Simulation summary

| formula | symmetry | case | theory | average DOS within approximately ±0.4 eV of the Fermi level [states/eV per atom] |
|---|---|---|---|---|
| Pt3SSe3Te2 | Cm | Se_Te (q = 0) (site 1 of 2), 27-atom simulation cell | HSE06+D3(BJ) | 0.138 |